bare NiAl(110), ordered monolayer of the phosphonic acid C8H19O3P (R-PO(OH)2 → RPO3* + H2, R = octyl), 3.46 molecules per nm², 2 per cell; rev-vdW-DF2 (remark: this kind of calculation missed its lab check; such tilts were far too large; the molecules pull a cation off the surface, and may etch it); mean tilt of the tails from the surface normal 49 degrees